compound, case, method, remark, result
bare (110)-oriented GaSb substrate, "etch step *SbH2 + *SbH → *Sb + SbH3(g) (SbH3 forming from SbH2 and a neighbouring SbH; once the site has reacted with 3 HCl), 1.58 nm² cell", r2SCAN+rVV10, other bonds change too; the initial surface may have a lower form, zero-point correction to the reaction energy to the separated products -0.04 eV
β-Si3N4(0001) with 6.0 × 10¹⁴ NH2/cm² and 6.0 × 10¹⁴ NH/cm², "etch step (*N)2(*NH)SiCl + HCl(g) → (*N)(*NH)SiCl2 + *NH (HCl breaking the Si-N back bond (to *N)), 1.50 nm² cell", r2SCAN+rVV10, -, ZPE correction to ΔE_rxn (product relative to separated reactants) 0.13 eV
otherwise H-covered 2×1 surface of 3C-SiC(001), "reaction N2(g) → N2* (addition to dangling bonds; one N atom bonds to each site) at the two atoms of one dimer (bare Si and bare Si), 1.52 nm² cell", r2SCAN+rVV10, -, ZPE(product) − ZPE(separated reactants) 0.07 eV
bare monoclinic HfO2(-111), "reaction Si2Cl6 → SiCl3* + SiCl3* (dissociative adsorption; SiCl3 = trichlorosilyl), 1.31 nm² cell", r2SCAN+rVV10, -, ZPVE correction to the reaction energy from separated reactants to the product 0.04 eV
OH-terminated amorphous Ta2O5 (4.7 OH/nm²), "reaction O-H* + O-Ta(NtBu)(NEt2)2* → (O)2Ta(NtBu)(NEt2)* + HNEt2 (later ligand exchange; following O-H* + Ta(NtBu)(NEt2)3 → O-Ta(NtBu)(NEt2)2* + HNEt2; the grafted Ta is bonded to one O of the surface), 1.27 nm² cell", r2SCAN+rVV10, may be largely strain; one patch of a glass that a learned potential made; other bonds change too; the starting surface has a lower form, zero-point energy correction to the reaction energy to the separated products 0.03 eV
otherwise clean Si(111)-2×2 with adatoms, "reaction Br* + H* → HBr(g) (recombinative desorption) at an adatom and the nearest rest atom (Ge-Br and Ge-H), 1.54 nm² cell", r2SCAN+rVV10, -, zero-point correction to the reaction energy to the separated products -0.08 eV
bare InAs(110), "etch step (*As)2(*AsF)InF → the surface without it + InF(g) (InF leaving; once the site has reacted with 1 F2), 1.57 nm² cell", r2SCAN+rVV10, -, zero-point correction to the reaction energy to the separated products -0.05 eV
otherwise clean InP(110) surface, "reaction H2(g) + Cl* → H* + HCl(g) (exchange with a surface group; the molecule's H atom bonds to the surface group's Cl atom, and the rest of the molecule stays on the surface) at a surface In atom, a neighbouring P bears H, 1.47 nm² cell", r2SCAN+rVV10, -, zero-point energy correction to the reaction energy from the separated reactants to the separated products 0.05 eV
rebonded SB steps on clean Si(001)-(2×1), "reaction SnH4(g) → SnH3* + H* (dissociative adsorption) at the two atoms of the upper terrace's last dimer (bare Si and bare Si), 4.73 nm² cell", r2SCAN+rVV10, "the steps were kept buckled, though a level form with spins is lower in some methods", ZPE(product) − ZPE(separated reactants) 0.08 eV
glassy InGaZnO4, "reaction In-O + HF → In-F + H-O of one molecule with one In-O bond, at one 2.2 Å bond picked for a low transition state, with the attacked In bonded to 5 O, and the leaving O to 2 Zn and 2 In at angles of 103°, 104° and 105° to the bond", r2SCAN+rVV10, a learned potential made the glass; other bonds change too; the molecule falls apart with no barrier; includes a lasting rearrangement of the glass, zero-point energy correction to the reaction energy (relative to the free gas and the empty glass) 0.11 eV
amorphous Zr2Al2O7, "reaction Zr-O + NH3 → Zr-NH2 + H-O of one molecule with one Zr-O bond, at one 2.17 Å bond picked for a low transition state, with the attacked Zr bonded to 7 O, and the leaving O to 1 Al and 2 Zr at angles of 99° and 138° to the bond", r2SCAN+rVV10, a learned potential made the glass; other bonds change too; the attacked bond doesn't fully break, zero-point energy correction to the reaction energy (relative to the free gas and the empty glass) 0.13 eV
glassy La2O3, "reaction La-O + CH3OH → La-OCH3 + H-O of one molecule with one La-O bond, at one 2.36 Å bond picked for a low transition state, with the attacked La bonded to 6 O, and the leaving O to 4 La at angles of 98°, 102° and 103° to the bond", r2SCAN+rVV10, a learned potential made the glass; other bonds change too; the molecule falls apart with no barrier; the attacked bond doesn't fully break, zero-point energy correction to the reaction energy (relative to the free gas and the empty glass) 0.02 eV
amorphous WO3, "reaction W-O + H2 → W-H + H-O of one molecule with one W-O bond, at one 2.02 Å bond picked as typical, with the attacked W bonded to 5 O, and the leaving O to 2 W at an angle of 170° to the bond", r2SCAN+rVV10, "a learned potential made the glass; other bonds change too; its cells are open ones, with large voids; reducing the cations instead may be far more favourable; the attacked bond doesn't fully break", zero-point energy correction to the reaction energy (relative to the free gas and the empty glass) 0.25 eV
amorphous In2O3, "reaction In-O + HBr → In-Br + H-O of one molecule with one In-O bond, at one 2.19 Å bond picked as typical, with the attacked In bonded to 6 O, and the leaving O to 4 In at angles of 97°, 98° and 99° to the bond", r2SCAN+rVV10, a learned potential made the glass; other bonds change too; the molecule falls apart with no barrier, zero-point energy correction to the reaction energy (relative to the free gas and the empty glass) 0.17 eV
bare a-Al2O3, "etch step COF2(g) → COF (on 1 Al and 1 O) + F (on 1 Al), with the surface's O-Al parted (COF2 breaking its C-F bond), 1.11 nm² cell", r2SCAN+rVV10, one patch of a glass that a learned potential made, ZPE correction to ΔE_rxn (product relative to separated reactants) 0.06 eV
glassy LaAlO3, "reaction Al-O + CH3OH → Al-OCH3 + H-O of one molecule with one Al-O bond, at one 1.81 Å bond picked as typical, with the attacked Al bonded to 4 O, and the leaving O to 2 Al and 2 La at angles of 94°, 97° and 158° to the bond", r2SCAN+rVV10, a learned potential made the glass; other bonds change too; the attacked bond doesn't fully break, zero-point energy correction to the reaction energy (relative to the free gas and the empty glass) 0.13 eV
"TiN(111), with a full layer of NH in the places of the next N", "etch step *NH + HF(g) → F (on 1 Ti) + *NH-H (HF splitting its H-F bond), 0.93 nm² cell", r2SCAN+rVV10, a surface atom is also pulled from its site, ZPVE correction to ΔE_rxn (product relative to separated reactants) 0.13 eV
otherwise clean InN(10-10), "reaction GaCl2* + H* → GaCl* + HCl(g) (elimination from an adsorbed fragment; the group's Cl leaves with the other site's H) at two bonded surface atoms (In-H and N-GaCl2), 1.61 nm² cell", r2SCAN+rVV10, the surface rearranged as it relaxed, zero-point energy correction to the reaction energy to the separated products -0.03 eV
anatase TiO2(001) with a terminal hydroxyl coverage of 4.7 OH/nm², "reaction O-H* + Zr(NMe2)4 → O-Zr(NMe2)3* + HNMe2 (first ligand exchange), 1.28 nm² cell", r2SCAN+rVV10, other bonds change too, zero-point energy correction to the reaction energy from the separated reactants to the separated products 0.06 eV
otherwise bare Ge(001)-(2×1), "reaction CH2* → CH* + H* (decomposition of an adsorbed fragment; the group's H moves to a surface Ge atom that is two bonds from its site) bridging the two atoms of one dimer (Ge and Ge), 2.56 nm² cell", r2SCAN+rVV10, other bonds change too; the initial surface has a lower form; the surface rearranged as it relaxed, ΔZPE of reaction -0.11 eV
α-cristobalite SiO2(101) at a hydroxyl coverage of 4.9 nm⁻² (one OH per silanol Si), "reaction O-SiH2I* + O → O-SiHI* + OH (hydrogen abstraction by a radical; following O-H* + SiH2I2 → O-SiH2I* + HI; the grafted Si is bonded to one O of the surface), 1.63 nm² cell", r2SCAN+rVV10, -, zero-point energy correction to the reaction energy (separated reactants to separated products) -0.03 eV
glassy Hf2Si2O5N2, "reaction Hf-N + H2 → Hf-H + H-N of one molecule with one Hf-N bond, at one 2.05 Å bond picked for a low product, with the attacked Hf bonded to 3 N and 3 O, and the leaving N to 1 Si and 2 Hf at angles of 116° and 130° to the bond", r2SCAN+rVV10, a learned potential made the glass; other bonds change too; the attacked bond doesn't fully break, zero-point energy correction to the reaction energy (relative to the free gas and the empty glass) 0.26 eV
Ta(110) with 0.8 F/nm² on the terrace, "etch step *TaOF + *F → TaOF2(g) (the Ta is an adatom, and takes F from the terrace), 1.23 nm² cell", r2SCAN+rVV10, the open-shell product is less sure, zero-point correction to the reaction energy to the separated products -0.03 eV
amorphous SnO2, "reaction Sn-O + H2O → Sn-OH + H-O of one molecule with one Sn-O bond, at one 1.93 Å bond picked for a low transition state, with the attacked Sn bonded to 5 O, and the leaving O to 2 Sn at an angle of 128° to the bond", r2SCAN+rVV10, a learned potential made the glass; other bonds change too; the attacked bond doesn't fully break, zero-point energy correction to the reaction energy (relative to the free gas and the empty glass) 0.13 eV